Simulation summary

At the DFT-r2SCAN level, Pb3Sn2Se2Te3 [R3m] (-2.4% uniaxial strain along [1-100]) (remark: without LO-TO splitting) shows a highest Γ-point phonon frequency of 144 cm-1. At the DFT-PBEsol level, ordered In0.5Ga0.5As0.25Sb0.75 [Pmm2] shows a lowest q = 0 optical phonon frequency ν_opt (minus sign if imaginary) of 37.74 cm-1. At the PET-OMat-S (machine-learned potential) level, Al5N2As3 [R3m] (at 3 GPa) shows a lowest q = 0 optical phonon frequency ν_opt (minus sign if imaginary) of 39.79 cm-1. According to DFT-HSE06, Ga2CuAgS2Te2 [C2] has an average electron effective mass of 0.15 mₑ. At the r2SCAN+rVV10 level, TiBa2S2Se2 [I4/mmm] (on the lattice of Ba2HfS2Se2) shows a calculated direct gap Eg,dir of 0.209 eV. According to DFT-PBEsol, InGaBAlP4 [Pm] (remark: without LO-TO splitting) has a highest Γ-point phonon frequency of 625 cm-1. At the DFT-PBEsol level, W4Nb [I4/m] shows a N(E) within ~0.2 eV of EF of 0.393 states/eV per atom, an arithmetic mean of the Voigt and Reuss shear moduli of 136.7 GPa, an E_Hill of 354.9 GPa, an elastic tensor component C11 of 480.6 GPa, an elastic tensor component C12 of 209.5 GPa and an elastic tensor component C13 of 187.6 GPa. At the r2SCAN+rVV10 level, MoTa4C4 [I4/m] shows a N(E) within ~0.2 eV of EF of 0.228 states/eV per atom. According to DFT-r2SCAN, ordered Si0.5Ge0.5 [I212121] has a volume of 21.3 Å^3/atom. According to BLYP, Fe2LuSi2 [I4/mmm] has a N(E) within ~0.2 eV of EF of 0.933 states/eV per atom. At the SevenNet-0 (machine-learned potential) level, Pb5Se4Te [C2/m] shows a lowest q = 0 optical phonon frequency ν_opt (minus sign if imaginary) of 31.61 cm-1. According to DFT-PBEsol, MoNbHf4 [Cmmm] has a volume of 19.6 Å^3/atom. According to rVV10, CH4 [C2/c] (at 4 GPa) has a calculated band gap of 7.84 eV. According to optPBE-vdW, SiP [R-3m] (at 1.5 GPa) has a lowest q = 0 optical phonon frequency ν_opt (minus sign if imaginary) of 110.2 cm-1. According to DFT-r2SCAN, Ca2AsSb2 [Immm] has a volumetric mass density of 4.858 g cm⁻³, an average nearest-neighbor distance ⟨dNN⟩ of 3.002 angstrom, a cell parameter a of 3.860 angstrom, a cell length b of 7.886 angstrom, a c-axis length of 8.953 angstrom and a ⟨dNN⟩ (As site, 8-fold coordination) of 3.008 angstrom. According to PBE0-1/3, ordered Sc0.25In0.5Al0.25N [C2/m] has a calculated direct gap Eg,dir of 4.462 eV.